According to r2SCAN meta-GGA, palladium contact on GaAs, Pd(001)/GaAs(001), with indium on the gallium site at the interface (1.56×10¹⁴/cm²) (remark: an idealized interface; this method failed its lab check on Si and Ge) has a Schottky barrier height for electrons of 0.59 eV and a φ_B,p of 0.37 eV. According to r²SCAN+rVV10, P63/mmc Mg(0001) on P-3m1 ZrS2(0001) (remark: this method failed a lab check: work of separation) has a work of separation (WoS) of 0.82 J m-2.